Simulation summary

WGe2 (space group I4/mmm), p-type transport
functional: HSE06 with spin–orbit coupling
absolute Seebeck coefficient S(T = 600 K) at doping level N = 1e+18 cm⁻³: -13 μV K⁻¹
absolute Seebeck coefficient S(T = 600 K) at doping level N = 1e+19 cm⁻³: -13 μV K⁻¹
absolute Seebeck coefficient S(T = 600 K) at doping level N = 1e+20 cm⁻³: -10 μV K⁻¹
absolute Seebeck coefficient S(T = 600 K) at doping level N = 1e+21 cm⁻³: 14 μV K⁻¹